First-principles data

Calculations on a W atom occupying a Ti lattice site (W_Ti) in titanium monosilicide in Cmmm, #65 (on 1 of 16 sublattice sites) with r2SCAN+SOC (remark: doubtful: it includes the strain energy of another functional's geometry) yield a substitutional energy of 1.45 eV.

Calculations on a Si atom occupying a Ga lattice site (Si_Ga) (site 1 of 4) in Ga₄TeSe₂S in P3m1, #156 (on 1 of 16 sublattice sites) with MACE-MPA-0 (machine-learned potential) (remark: doubtful: it includes the strain energy of another functional's geometry) yield a substitutional energy of 0.71 eV.

Calculations on a Zn atom occupying a Ga lattice site (Zn_Ga) (site 2 of 2) in Ga₂AlAs₃ in P6₃mc, #186 (on 1 of 12 sublattice sites) with GGA-PBEsol yield a substitutional energy of 0.73 eV.

With LDA, we obtain for Ge substituting for Sb in AlSb in F-43m (1 in 16) (remark: doubtful: it includes the strain energy of another functional's geometry) a substitutional energy of 0.76 eV.